DFT results

| Formula | Case | Method | Remark | Position of the filled H Kohn–Sham state relative to the CBM at charge -1 [eV] |
|---|---|---|---|---|
| H_i in a-In-Ga-Zn-O (In:Ga:Zn = 1:2:1) | site with 1 Ga neighbours, averaged over 4 sites | HSE | a learned potential made the glass; probably too shallow; leaves out levels buried in the valence band | -2.34 |
| H_i in a-In-Ga-Zn-O (In:Ga:Zn = 3:2:1) | site with 1 In neighbours, averaged over 3 sites | HSE | a learned potential made the glass; probably too shallow; leaves out levels buried in the valence band | -1.85 |
| interstitial hydrogen in amorphous InGaZnO4 | mean over 8 sites with 1 Ga and 1 Zn nearby | HSE | a learned potential made the glass; probably too shallow; leaves out levels buried in the valence band | -2.02 |
| H_i in a-In-Zn-O (In:Zn = 5:1) | site with 3 In neighbours, averaged over 3 sites | HSE | a learned potential made the glass; probably too shallow; leaves out levels buried in the valence band | -1.54 |
| H_i in a-In-Ga-O (In:Ga = 1:1) | site-averaged | HSE06 (relaxed in HSE06) | a learned potential made the glass; probably too shallow; leaves out levels buried in the valence band, so may be too shallow | -2.21 |
| interstitial H in amorphous In-Ga oxide (In:Ga = 3:1) | mean over sites | HSE | a learned potential made the glass; probably too shallow; leaves out levels buried in the valence band, so may be too shallow; some of its traps are shallow in r2SCAN, and may ionise in a larger cell | -1.68 |